{"formula": "Zn₂SnO₄ (P₄₁₂₂) doped with Mo on 6.25% of the Sn sites (7.7×10²⁰ cm⁻³)", "case": "periodic array of neutral dopants, at the undoped r2SCAN lattice, no spin-orbit coupling", "xc": "r2SCAN meta-GGA", "remark": "not checked against measurements; other states lie between the host-like edges", "calculated change in Eg with doping (host-like valence edge to host-like conduction edge) [eV]": 0.082}